Computed values

With DFT-r2SCAN, we obtain for SiGe (F-43m) with Al on 0.926% of the Si sites (2.2×10²⁰ cm⁻³) (ordered alloy, periodic array of neutral dopants, at the undoped r2SCAN lattice, site symmetry -43m) (remark: not checked against measurements) an interatomic distance from Al averaged over its first nearest neighbors (1NN) of 2.439 Å, an Al off-center displacement of 0.00 Å and a ⟨dNN⟩ of the replaced atom in the pure host of 2.402 Å.
With DFT-r2SCAN, we obtain for Al-doped InGaZnO4 (R3m, 6.25% of In sites, 7.7×10²⁰ cm⁻³) (crystal with Ga and Zn in separate layers, periodic array of neutral dopants, at the undoped r2SCAN lattice, site symmetry 3m) (remark: not checked against measurements) an interatomic distance from Al averaged over its first nearest neighbors (1NN) of 1.988 Å, a min. NN distance of Al of 1.977 Å, a longest Al nearest-neighbor bond length of 1.998 Å, an Al off-center displacement of 0.01 Å and a ⟨dNN⟩ of the replaced atom in the pure host of 2.188 Å.
With DFT-r2SCAN, we obtain for Fd-3m Si_(1−x)Al_x with x = 0.463% (2.3×10²⁰ substitutional Al atoms per cm³) (ordered doping, neutral -43m-symmetry centers, lattice parameters constrained to those of the undoped r2SCAN crystal) (remark: not checked against measurements) an interatomic distance from Al averaged over its first nearest neighbors (1NN) of 2.418 Å, an Al off-center displacement of 0.00 Å and a ⟨dNN⟩ of the replaced atom in the pure host of 2.357 Å.
Calculations on hexagonal SiC (4H, P6₃mc) with 3.0×10²¹ Al atoms/cm³ occupying 6.25% of the Si positions (periodic array of neutral dopants, site beside 4 C (hexagonal), at the undoped r2SCAN lattice, site symmetry 3m) with DFT-r2SCAN (remark: not checked against measurements; another form is close in energy, and other methods may prefer it) yield an interatomic distance from Al averaged over its first nearest neighbors (1NN) of 1.966 Å, a min. NN distance of Al of 1.958 Å, a longest Al nearest-neighbor bond length of 1.968 Å, an Al off-center displacement of 0.02 Å, a ⟨dNN⟩ of the replaced atom in the pure host of 1.888 Å and an average linear lattice expansion if the cell were free to relax of 0.346 %.